crystal; space group; method; remark; surface band gap as a percentage of the bulk gap at the semi-local level [%]
Sr3W2O9; C2/c; derived from a search for surface states (r²SCAN); may differ on a face or cut of like energy; 100